First-principles data

| formula | symmetry | case | method | remark | result |
|---|---|---|---|---|---|
| a-SiO2 surface, OH coverage 4.1 nm⁻² | - | etch step (*O)2Si(OH)2 + HF(g) + HF(g) → (*O)2SiF(OH) + HF(g) + H2O(g) (HF replacing OH, with a second HF as the proton's relay), at a site where one Si atom starts bonded to O at 1.60, O at 1.63, O at 1.64, O at 1.64 Å, 1.45 nm² cell | HSE06-D3(BJ)//r²SCAN+rVV10 | not checked against measurements; one patch of a glass that a learned potential made; one site of one small amorphous model; the surface is metastable, as it has a lower form | total co-adsorption energy of the two molecules in the initial state, negative for binding -1.22 eV; net reaction energy including product desorption, relative to the separated reactants -0.11 eV; energy of the separated products relative to the separated reactants, at the most favourable site found -0.27 eV; reaction energy before product desorption, relative to the separated reactants -0.94 eV; E_des,total (both gaseous products) 0.83 eV |
| amorphous Ga-Zn oxide (Ga:Zn = 1:2) | - | Zn atom (bonded to 5 O at 1.96 to 2.42 Å), defect-free, quenched sample 7 | r²SCAN with semicore states | such values missed their lab check; a learned potential made the glass | C_Q(⁶⁷Zn) -14.4 MHz |
| θ-Al2O3 | C2/m | F-N pair (F_O–N_O), charge -1, spin 1/2, on the O site with 3 Al at a mean 1.83 Å and the O site with 4 Al at a mean 1.93 Å, about C1 symmetry, nucleus: N with 4 Al at 1.81 to 1.91 Å, part of the defect, 4.23 Å from the atom with the most spin | HSE06 hybrid DFT | this charge is never the stable one | principal component of A(¹⁴N) with the smallest absolute value 2.05 MHz; ¹⁴N principal hyperfine coupling constant (middle by magnitude) 2.05 MHz; A(¹⁴N) principal value (largest in magnitude) 2.45 MHz; core-polarization correction to the ¹⁴N Fermi-contact hyperfine coupling -0.01 MHz |
| (110) ZnF2 surface | - | ligand transfer F* + BBr3 → Br* + BFBr2, which hands Br to a top Zn atom (originally bonded to 5 F), 1.65 nm² cell | HSE06-D3(BJ)//r²SCAN+rVV10 | not checked against measurements; the product has a lower form | net reaction energy including product desorption, relative to the separated reactants -0.65 eV; desorption energy of the product molecule 0.59 eV |
| otherwise H-passivated (110) surface of Si | - | band of the Ge-H stretch of GeH bonded to Ge and two Si (one mode per cell) at the reacting site after the step PH3(g) → PH2* + H* (at two bonded surface atoms (bare Ge and bare Ge)), 1.3 nm² cell | DFT (PBEsol) | not checked against measurements; the product may have lower forms; rough, from few k-points | total in-plane IR intensity per cell (both components added) 130 km/mol |
| In2O3 with an amorphous structure | - | O atom (bonded to 3 In; 1.63 Å from the defect) at an O vacancy (charge +2; the missing O was bonded to 3 In; nearest metals In at 2.2 Å, In at 2.3 Å, In at 2.4 Å, In at 3.1 Å and In at 3.2 Å) | HSE06 on r²SCAN geometries | such values missed their lab check; a learned potential made the glass | ¹⁷O quadrupole coupling constant (C_Q) 4.20 MHz |
| a-SiCN:H with 21 at.% H (modeled as Si46N32C26H28) | - | reaction Si-H + H2 → Si-H + H2 of one molecule with one Si-H bond, at one 1.49 Å bond picked as typical, with the attacked Si bonded to 1 H, 1 N and 2 C, and the leaving H to 1 Si | PBE0-D3(BJ) on r²SCAN+rVV10 geometries | not checked against measurements; the glass is a bond-switching model; this glass's gap and easiest reactions may be those of defects | relative energy ΔE of the reactant complex (free gas + empty glass = 0) 0.06 eV |
| COOH adsorbed on Ru(10-15) precovered with 2.2 tmm per nm² | - | 1.35 nm² cell, tmm: trimethylenemethane | rev-vdW-DF2 | the layer rearranges into a lower form than its reference; the search may have missed a lower arrangement of the layer | minimum adsorbate–surface O–Ru distance 2.12 Å; minimum adsorbate–surface C–Ru distance 2.03 Å; longest oxygen-carbon bond length in the adsorbate 1.35 Å; O–H bond distance in the adsorbate 0.99 Å |
| one Br atom on free-standing monolayer 1H-MoS2 lacking two S atoms, one from each face and as near each other as possible | - | at the transition state for passing through | r²SCAN+rVV10 | bonds of the sheet break open; new bonds form within the sheet | out-of-plane distance from the sheet's midplane 0.00 Å; Br Bader charge -0.48 e; magnetic moment of Br inside the projector-augmented-wave sphere 0.03 Bohr magnetons; shortest guest–sheet Br–Mo distance 2.39 Å; max. atomic displacement (sheet) 1.46 Å; deformation energy E_def of the sheet 5.06 eV |
| AuAl | P21/m | C at a vacancy of Au near Au on Al's site, replacing one 2e Al atom whose nearest neighbor is Au at 2.59 Å, cell with β = 92° | r²SCAN + defect scattering theory | not checked against measurements; less reliable, as a host atom has left its site; may depend on the cell's size | Δρ0,avg/c in the dilute limit 44.0 μΩ cm per at.%; residual resistivity increase per at.% of defects along [100], dilute limit 62.8 μΩ cm per at.%; residual resistivity increase per at.% of defects along [010], dilute limit 44.5 μΩ cm per at.%; dilute-limit defect resistivity per at.% for current along c 24.8 μΩ cm per at.% |
| SiH3SiHSiH3 adsorbed on Ni/Si-terminated NiSi(111) precovered with 8.6 CO per nm² | - | 1.16 nm² cell | r²SCAN+rVV10//rev-vdW-DF2 | the same calculation in rev-vdW-DF2 missed its lab check on clean surfaces; the layer rearranges into a higher form than its reference, and a lower one may exist | energy of formation from SiH4(g) and H2(g) 0.57 eV; ΔΔE_ads vs. clean surface (positive = weaker binding) 1.80 eV |
| h-BN | P63/mmc | B-Be pair (B_N–Be_B), at the measured lattice, charge +3, atom: N with 4 B at 1.54 to 1.58 Å, 1.5 Å from the defect | r²SCAN ΔSCF | such values missed their lab check | ΔBE(N 1s) vs. defect-free bulk 4.43 eV; initial-state N 1s binding-energy shift with respect to the pristine crystal 4.61 eV; final-state term of the N 1s CLS (referenced to the defect-free bulk) -0.18 eV |
| GaN(10-10) with one OH on each top Ga and one H on each top N, with adsorbed SiH2Cl2 | - | coverage 1.01 per nm², intact | r²SCAN+rVV10 in VASP | not checked against measurements; at best metastable, as a reacted form is lower in r2SCAN+rVV10 | adsorption energy (negative if bound) -0.86 eV |
| AbBcBbA BcCaCcB to AbBcBbA CaAbAaC sliding transition of a parallel MoSi2N4 bilayer | - | at -2% biaxial strain, sites lettered from the bottom, anions in capitals | optB86b-vdW | not checked against measurements | energy per unit length of a shear soliton (FK model) 1.453 eV/nm; FK-model line energy of a tensile stacking boundary 2.489 eV/nm; width of a tensile domain wall in the Frenkel–Kontorova model 13.50 nm |
| amorphous oxide with a metal composition of In:Ga:Zn = 3:1:1 | - | In atom (bonded to 5 O at 2.08 to 2.27 Å), defect-free, quenched sample 5 | LAK on r²SCAN geometries | such values missed their lab check, which had only other elements; a learned potential made the glass | ¹¹⁵In quadrupolar coupling constant C_Q -187 MHz |
| gas-phase dissociative ionization e⁻ + MnCp(CO)(NCMe) → Mn(CO)(NCMe) + Cp⁺ + 2 e⁻ | - | NCMe: acetonitrile | PBE0-D3(BJ)//ωB97X-D3(BJ) | not checked against measurements; a ground state's spin is unsure | thermodynamic threshold energy at 0 K 11.10 eV |
| amorphous-phase ZrSiO4 | - | reaction Si-O + NH3 → Si-NH2 + H-O of one molecule with one Si-O bond, at one 1.64 Å bond picked as typical, with the attacked Si bonded to 4 O, and the leaving O to 2 Si at an angle of 120° to the bond, in the product | r²SCAN+rVV10 | a learned potential made the glass; other bonds change too | leaving-group distance d(Si–O_lg) at the attacked Si 3.02 Å; separation between the Si under attack and the incoming molecule's N 1.76 Å; N–H distance (N from the molecule, H the transferred atom) 3.30 Å; distance between the leaving O and the transferred H 0.97 Å |
| amorphous oxide with a metal composition of In:Ga:Zn = 1:4:1 | - | O atom (bonded to 1 In, 1 Ga and 1 Zn; 3.44 Å from the defect) at an O vacancy (charge +2; the missing O was bonded to 1 In, 1 Ga and 1 Zn; nearest metals Zn at 2.2 Å, In at 2.4 Å, Ga at 2.7 Å, Ga at 3.2 Å and Ga at 3.8 Å) | r2SCAN meta-GGA | such values missed their lab check; a learned potential made the glass | ¹⁷O quadrupole coupling constant (C_Q) 6.03 MHz; EFG asymmetry parameter η 0.13 |
| orthorhombic Sb2S3 | - | S-site C (C_S), on the 4c site with 3 Sb neighbours at a mean 2.72 Å | HSE06 hybrid DFT | an unsure finite-size correction | transition level ε(+2/+6) measured from the VBM 0.68 eV; transition level ε(+2/+6) measured down from the CBM 1.16 eV |
| H loss from adsorbed AlH(CH3)2 to give Al(CH3)2* and H* on the Al/Co termination of CoAl(110) after preadsorption of 6.6 Cl atoms nm⁻² | - | 0.91 nm² cell | RPBE//rev-vdW-DF2 | this method puts whole depositions too far uphill | energy change of the surface reaction, each species adsorbed on its own -0.65 eV |
| 2H-AlN | - | C-Ca pair (C_N–Ca_Al), charge -1, spin 1/2, about C3v symmetry, nucleus: Al with 3 N at 1.89 to 1.90 Å and 1 C at 1.92 Å, 1.92 Å from the atom with the most spin, mean of 3 alike | DD-PBE0 on HSE06 geometries | the isotropic part lacks core polarization | isotropic hyperfine parameter a for ²⁷Al -32.6 MHz; axial part b of the aluminum-27 hyperfine interaction (A∥ = A_iso + 2b) 1.17 MHz |
| chlorine-terminated m-HfO2(-111) with a Cl surface density of 9.2 nm⁻² | - | ligand transfer Cl* + Ga(CH3)3 → CH3* + GaCl(CH3)2, which hands CH3 to a top Hf atom (originally bonded to 4 O and 3 Cl), 1.31 nm² cell | ωB97M-V//r²SCAN+rVV10 | not checked against measurements; a far lower form of the product probably exists; includes the strain of a crowded layer | net reaction energy including product desorption, relative to the separated reactants 0.55 eV; reaction energy before product desorption, relative to the separated reactants -0.16 eV; desorption energy of the product molecule 0.72 eV |
| formation of H2O and Ge(OOH)(SiH3)3 from H2O2 and Ge(OH)(SiH3)3 in aqueous solution | - | undissociated molecules at 1 mol/L in pure water, no explicit solvent | DLPNO-CCSD(T)/CBS//B3LYP-D4 plus ωB97M-V/SMD solvation | checked against only a few measurements | ΔG of reaction (25 °C) 1.0 kJ mol⁻¹ |
| scission of surface-bound SiCl2(CH3)2 into surface-bound SiCl2CH3 and CH3 on Ni(111) | - | - | harmonic transition-state theory on RPBE//rev-vdW-DF2 | only an estimate, as no saddle converged; further bonds break past the saddle | common logarithm of the rate constant of the back reaction in s⁻¹ per site, at 300 °C and unit coverages 0.0; base-10 logarithm of the reactive sticking coefficient at 300 °C -20.4 |